crystal	symmetry	system	theory	remark	result
RhCo₆Pt	No. 123	-	GGA-PBEsol	-	density of states within about 0.4 eV of the Fermi level 1.271 states/eV per atom; spin polarisation near the Fermi level -43.19 %; largest spin moment on one atom 1.752 μB
MoCuAl₂	No. 123	neutral molybdenum vacancy defect (Vac_{Mo}), 32-atom supercell	AM05	-	density of states within about 0.4 eV of the Fermi level 0.505 states/eV per atom; spin polarisation near the Fermi level 4.86 %; largest spin moment on one atom 0.273 μB
A15 Mo₃Pt	-	-	HSE	-	density of states within about 0.4 eV of the Fermi level 0.718 states/eV per atom
Sr₃CuSn₃	No. 2	neutral tin vacancy defect (Vac_{Sn}) (next to 3 Cu), 28-atom supercell	optB88-vdW	-	density of states within about 0.4 eV of the Fermi level 0.367 states/eV per atom
ordered LaZn₃Si₀.₅Ge₀.₅	No. 38	-	r²SCAN	-	density of states within about 0.4 eV of the Fermi level 0.264 states/eV per atom; shear modulus (Hill average) 56.60 GPa; Young's modulus (Hill average) 138.4 GPa; energy of mixing from LaZn3Si and LaZn3Ge in the I4mm structure -0.052 meV/atom; Poisson's ratio (Hill average) 0.222; longitudinal speed of sound in a polycrystal 4.851 km/s
Pd5CuSn2	Pbam	neutral N interstitial, 32-atom cell	LDA	-	density of states within about 0.4 eV of the Fermi level 0.360 states/eV per atom
Y2Pd3AgAl4	C222	-	HSE	-	density of states within about 0.4 eV of the Fermi level 0.488 states/eV per atom
LaNb₂Ni₉	No. 12	neutral niobium vacancy defect (Vac_{Nb}), 36-atom supercell	HSE	-	density of states within about 0.4 eV of the Fermi level 0.668 states/eV per atom
4H-silver	-	substitutional chromium impurity (Cr_{Ag}) (site 2 of 2), 1 out of 36	r²SCAN	-	density of states within about 0.4 eV of the Fermi level 0.278 states/eV per atom; spin polarisation near the Fermi level 3.13 %; net spin moment of the cell 4.704 μB; largest spin moment on one atom 4.160 μB
MoReS₃Se	No. 8	neutral molybdenum on the rhenium site (Mo_{Re}) (next to 6 S), 24-atom supercell	rVV10	doubtful: the average over energy may be far from the value at the Fermi level itself, and can even change the other way	density of states within about 0.4 eV of the Fermi level 0.472 states/eV per atom
Al₄Zr₂C₅	No. 166	indium-for-aluminum substitution (In_{Al}) (site 2 of 2), x_In = 25%	LDA	-	density of states within about 0.4 eV of the Fermi level 0.152 states/eV per atom
TaWS₃Te	No. 1	neutral tungsten on the sulfur site (W_{S}) (site 5 of 6), 24-atom supercell	MVS	-	density of states within about 0.4 eV of the Fermi level 0.284 states/eV per atom
W₂Mo₅CrN₈	No. 156	-	LDA	-	density of states within about 0.4 eV of the Fermi level 0.480 states/eV per atom
Ta2NbFe9	R-3m	neutral Nb-on-Fe antisite (site 2 of 3), 36-atom cell	BEEF-vdW	-	density of states within about 0.4 eV of the Fermi level 1.115 states/eV per atom; spin polarisation near the Fermi level -9.78 %; net spin moment of the cell 38.74 μB; largest spin moment on one atom 1.922 μB
TaFePt₂	No. 139	neutral platinum on the iron site (Pt_{Fe}), 36-atom supercell	GGA-PBEsol	-	density of states within about 0.4 eV of the Fermi level 0.597 states/eV per atom; spin polarisation near the Fermi level -43.03 %; net spin moment of the cell 17.7 μB; largest spin moment on one atom 2.290 μB
orthorhombic copper germanium selenide	-	silicon-for-germanium substitution (Si_{Ge}), 1 out of 5	vdW-DF-cx	-	density of states within about 0.4 eV of the Fermi level 0.197 states/eV per atom
V₆W₅Mo	No. 71	-	r²SCAN	-	density of states within about 0.4 eV of the Fermi level 0.867 states/eV per atom
Ta₄Mo₃	No. 166	neutral tantalum on the molybdenum site (Ta_{Mo}) (next to 1 Mo and 7 Ta), 28-atom supercell	rMS-RPBEl	-	density of states within about 0.4 eV of the Fermi level 0.822 states/eV per atom
Ta4Nb2Si2C7P	P3m1	far pair	r²SCAN	-	density of states within about 0.4 eV of the Fermi level 0.404 states/eV per atom
Pt5In2Ga	Pbam	-	GGA-PBEsol	-	density of states within about 0.4 eV of the Fermi level 0.320 states/eV per atom; shear modulus (Hill average) 35.17 GPa; Young's modulus (Hill average) 99.54 GPa; highest zone-centre vibration of the computed cell 212.5 cm⁻¹; energy of mixing from Pt5Ga3 and Pt5In3 in the Pbam structure -3.135 meV/atom; Poisson's ratio (Hill average) 0.415
PdPt₂NiGe₂	No. 156	-	TM	-	density of states within about 0.4 eV of the Fermi level 0.359 states/eV per atom
Ti6N2O	P-31m	Bi substituting for Ti, 5.56% Bi	SG4	-	density of states within about 0.4 eV of the Fermi level 0.662 states/eV per atom
Rh₃Zn	No. 139	neutral zinc vacancy defect (Vac_{Zn}), 32-atom supercell	r²SCAN	-	density of states within about 0.4 eV of the Fermi level 0.899 states/eV per atom
Y₂Cu₃GaGe₄	No. 115	neutral germanium on the copper site (Ge_{Cu}) (4-fold site), 30-atom supercell	HSE	-	density of states within about 0.4 eV of the Fermi level 0.245 states/eV per atom